Calculated properties

Compound & System & Method & Remark & Desorption energy of the etch product [eV] \\
\hline
fluorinated monoclinic HfO₂(1̄11) surface at a F coverage of 18.3 nm⁻² & reaction Hf(CH3COO)* + 3 F* → Hf vacancy + HfF3(CH3COO)(g) at a top Hf atom (originally bonded to 6 F; already out on the surface, 6.3 Å from its lattice site), on a reconstructed surface, cell area 1.31 nm² & r2SCAN+rVV10 & not checked against measurements; the surface has many rebuilt forms, and lower ones may exist; the surface is metastable, as it has a lower form & 3.27 \\